Computed values

trigonal AgPbBiCl6 in P-31c was studied in r2SCAN+rVV10 shifted to the HSE06 gap, where its refractive index extrapolated to infinite wavelength equals 2.07, its electronic contribution to the dielectric constant equals 4.30, its real refractive index (589 nm) equals 2.16, its Δn (long-wavelength limit) equals 0.015, its birefringence Δn at 589 nm equals 0.014 and its Abbe number equals 16.
Within DFT-r2SCAN, rhombohedral LaRhPd2Al4 in R-3m is found to have a real part of the dielectric function at 633 nm of -3.6 and an ε2 at 633 nm of 13.
monoclinic Y3MnTe in P2_1/m was studied in DFT-r2SCAN (remark: With all its spins parallel, the crystal lies 150 meV per spin above this order in r2SCAN+rVV10, which is far less than in the model. So its spins don't follow the model, and none of these values can be relied on), where its avg. spin mag. moment per Mn (own + induced) equals 2.38 μB.
Within DFT-r2SCAN, HfPtAu2 in Pmmn is found to have a σ_abs/V for a small spherical nanoparticle in water at λ = 400–700 nm of 10 μm²/μm³ and a σ_abs/V for a small spherical nanoparticle in water at λ = 700–1350 nm of 7.1 μm²/μm³.
orthorhombic ordered Hf0.5Zr1.5Ir in Pmc2_1 was studied in DFT-r2SCAN, where its imaginary part of the interband dielectric function at 0.5 eV equals 44, its imaginary part of the interband dielectric function at 0.75 eV equals 32, its imaginary part of the interband dielectric function at 1 eV equals 27, its imaginary part of the interband dielectric function at 1.25 eV equals 27, its imaginary part of the interband dielectric function at 1.5 eV equals 25 and its imaginary part of the interband dielectric function at 2 eV equals 20.
monoclinic Rb6Ti2O7 in P2_1/c was studied in DFT-r2SCAN, where its mean net atomic charge of Rb from Bader analysis equals 0.84 e, its mean net atomic charge of Ti from Bader analysis equals 2.15 e and its mean net atomic charge of O from Bader analysis equals -1.33 e.
BiZnIn2O6 in R3 was studied in DFT-r2SCAN, where its average Bader volume per Bi atom equals 15.7 Å3, its average Bader volume per Zn atom equals 9.7 Å3, its average Bader volume per In atom equals 12.0 Å3 and its average Bader volume per O atom equals 13.2 Å3.
Within DFT-r2SCAN, Sc6PtCu2 in Immm is found to have a net magnetization of 0.042 T and a spin polarization at the Fermi level of 14 %.